Calculated properties

We ran PBE+U on SrInNiO4 (Pnma, no. 62) and found that its maximum local spin moment is 2.070 μB.
When zinc monoxide (ZnO) (P6_3mc, no. 186) is calculated with GGA-PBE, the density is 5.449 g cm⁻³, the avg. NN distance r_NN is 2.004 Å, the unit-cell parameter a is 3.276 Å, the lattice constant c is 21.35 Å and the average O-site bond length (4 nearest neighbors) is 2.004 Å. Experimentally, ZnO (phase not stated) has a density of 5.68 g/cm³ (single crystal, hexagonal, class 6mm).
We ran LAK on Pd3Ir (C2/c) (on the lattice of Pd3Ni) and found that its average DOS within approximately ±0.2 eV of the Fermi level is 1.255 states/eV per atom.
We ran GGA-PBEsol on Zn6SSe5 (R3) and found that its low-frequency dielectric constant is 9.8.
When BaSrZr2O6 (Amm2, no. 38) (-1% isotropic strain within the (001) plane) is calculated with GGA-PBEsol, the average volume per atom is 14.3 Å^3/atom.
We ran GGA-PBEsol on ThRu3Si2 (P6/mmm) (+3% biaxial strain in the (11-20) plane) and found that its average volume per atom is 16.6 Å^3/atom.
We ran RPBE on HfZrC2 (P4/mmm, no. 123) (remark: doubtful: it includes the strain energy of another functional's geometry) and found that its energy relative to the R-3m ordering is -0.034 meV/atom.
When TaTi3C4 (Pm-3m, no. 221) is calculated with rVV10, the compression modulus is 264 GPa.
We ran HSE06@PBE on CdHgS2 (P-4m2, no. 115) (+6.75% shear, axes [110] and [001]) and found that its calculated minimum vertical band gap is 1.044 eV.
When ScPb2BiO6 (Amm2, no. 38) is calculated with r²SCAN, the average volume per atom is 14.7 Å^3/atom.
We ran PET-OMat-S (machine-learned potential) on SrEuAl8 (Cmmm) (-1.5% biaxial strain in the (001) plane) and found that its total energy per atom referenced to zero strain is 3.594 meV/atom and its average in-plane normal stress (+ tensile, − compressive) is -1.801 GPa.
We ran GGA-PBEsol on Ni4Sb3S5 (R3, no. 146) and found that its heat of formation is -0.36 eV per atom.
We ran MACE-MPA-0 (machine-learned potential) on SiSn (Fm-3m) and found that its energy relative to the C222 phase is 19.87 meV/atom.
We ran GGA-PBEsol on Pb2ZrNbO6 (P4mm) (at 7.5 GPa) and found that its unit-cell parameter a is 5.720 Å, its lattice constant c is 4.043 Å, its density is 8.717 g cm⁻³, its avg. NN distance r_NN is 2.124 Å and its average Nb-site bond length (6 nearest neighbors) is 1.993 Å.
When KLaZr2O6 (Amm2) is calculated with r²SCAN, the effective mass of electrons is 0.67 m0.
We ran GGA-PBE on L12 MnPd3 and found that its net magnetization is 1.14 μB per atom.
When HfZr2NbO8 (Amm2, no. 38) is calculated with SevenNet-0 (machine-learned potential), the average volume per atom is 11.4 Å^3/atom.
We ran PET-OMAD-S (machine-learned potential) on YGa2AlN4 (Pm, no. 6) and found that its compression modulus is 155 GPa.
We ran PET-OMat-S (machine-learned potential) on a 2D sheet of CaZnCl4 and found that its average in-plane Young's modulus Y_2D is 25.37 N/m.
We ran PBEsol+U on chromous fluoride (CrF2) (P2_1/c, no. 14) (+2.25% axial strain in the [100] direction) and found that its net magnetization is 1.33 μB per atom.
When HgZnTe2 (P3m1) (on the lattice of CdZnTe2) is calculated with PET-OMAD-S (machine-learned potential), the minimum optical phonon frequency ω_min at the Γ point (imaginary modes negative) is 24.01 cm^-1.
When MgCd3Zn2O6 (P3m1, no. 156) (P3m1-ordered, unlike-pair fraction 12%) is calculated with GGA-PBE, the heat of formation is -1.38 eV per atom.
We ran WC on LiMgAuSn (F-43m, no. 216) and found that its average DOS within approximately ±0.2 eV of the Fermi level is 0.182 states/eV per atom.
When Al4B4P5As3 (P3m1, no. 156) is calculated with MACE-MPA-0 (machine-learned potential), the average volume per atom is 16.9 Å^3/atom.